Computed values

Experiment gives CdTe (zincblende, F-43m) a hole mass of 0.75 m_e (300 K). Calculations on CdTe (P4₂/mnm) with PBEsol yield a hole mass (harmonic mean over directions) of 0.190 m_e.
With SevenNet-0 (machine-learned potential), we obtain for Ru₂ScLaO₆ (R3) (remark: doubtful: it relaxed to a cell whose proportions differ from the given one's by over 8%) a volume of 12.3 Å³ per atom.
Calculations on NbCaBa₂Se₆ (C2/m) with vdW-DF yield a density of states within about 0.2 eV of the Fermi level of 0.458 states/eV per atom.
Experiment gives unstrained Bi2Se3 (tetradymite type, R-3m) a band gap of 0.28 eV. Calculations on orthorhombic Bi2Se3 (Pnma) (+1.5% uniaxial strain along [010]) with HSE06 yield a calculated band gap of 1.47 eV.
With r2SCAN, we obtain for Al₅Cu₃ (C2/m) a volume of 13.9 Å³ per atom.
Calculations on HfTi2S2Se4 (P3m1) with LDA yield a volume of 20.4 Å³ per atom.
With r²SCAN+SOC, we obtain for W₃Si₂ (P4/mbm) (-2% biaxial strain in the (001) plane) a density of states within about 0.2 eV of the Fermi level of 0.469 states/eV per atom and a mean in-plane stress, positive in tension of -6.827 GPa.
Calculations on Fe₆C₃N₂ (R-3m) (at 6 GPa) with PBEsol yield a volume of 8.7 Å³ per atom.
Calculations on Co₇CaO₁₂ (Im-3) with HSE06 (remark: not the ground state) yield a calculated band gap of 0.00 eV.
Measurements on HgS (F-43m) find a formation enthalpy of -53.6 kJ/mol (metacinnabar, 298 K). With LDA+SOC, we obtain for beta-HgS (remark: doubtful: it includes the strain energy of another functional's geometry) a formation energy of -0.25 eV per atom.
Calculations on AlCrY₂O₆ (P4/mmm) with mTASK (remark: not the ground state) yield a magnetic moment of 0.30 μB per atom.
Calculations on ZnCu₂Ag₂ (R-3m) (on the lattice of Pt2Cu2Zn) with r²SCAN+rVV10 yield a density of states within about 0.2 eV of the Fermi level of 0.256 states/eV per atom.
Calculations on Na2O (Fd-3m) (-2% biaxial strain in the (111) plane) with r²SCAN+D3(BJ)-ATM yield a calculated band gap of 1.44 eV.
With rev-vdW-DF2, we obtain for MnNiSeS (Pmm2) (+2% uniaxial strain along [010]) a density of states within about 0.2 eV of the Fermi level of 0.602 states/eV per atom, a mean Fermi velocity of 2.835 10⁵ m/s, an energy relative to the unstrained cell of 2.628 meV/atom and a uniaxial stress, positive in tension of 2.497 GPa.
With PBEsol+DMFT, we obtain for CdFeGe₂As₄ (I-4) a calculated band gap of 0.00 eV.
Calculations on CuCo₃Nb₈ (C222) with r2SCAN yield a volume of 15.5 Å³ per atom.